Computed values

KAuSeS (No. 26) / optB88-vdW / enthalpy of formation -0.68 eV per atom
Sn$_3$Se$_4$Te$_2$ (No. 164) / vdW-DF2 / enthalpy of formation -0.15 eV per atom
AlB2-type scandium diboride / RPA@r2SCAN / enthalpy of formation -0.88 eV per atom [measured: formation enthalpy = -63.3 kcal/mol (298 K)]
scandium indium oxide (Sc$_6$In$_2$O) (No. 225) / hybrid DFT (HSE06) (remark: doubtful: it includes the strain energy of another functional's geometry) / enthalpy of formation -0.98 eV per atom
SiGe3 (R3m) / DFT (r2SCAN) / enthalpy of formation 0.01 eV per atom
ZrZnGa2 (P4/mmm) / PET-OMat-S (machine-learned potential) / enthalpy of formation -0.49 eV per atom
lanthanum copper oxysulfide (No. 67) / DFT (r2SCAN) / enthalpy of formation -2.25 eV per atom
intermetallic IrPd$_3$Al$_4$ (No. 123) / DFT (PBEsol) / enthalpy of formation -0.90 eV per atom
intermetallic Mg$_4$Al (No. 71) / DFT-LDA / enthalpy of formation 0.01 eV per atom
intermetallic MoRuNi$_2$ (No. 25) / MACE-MPA-0 (machine-learned potential) / enthalpy of formation 0.00 eV per atom
MgPd5 (Cmmm) / hybrid DFT (HSE06) / enthalpy of formation -0.44 eV per atom
intermetallic Ti$_2$NbFe$_2$Pd (No. 139) / DFT (r2SCAN) / enthalpy of formation -0.20 eV per atom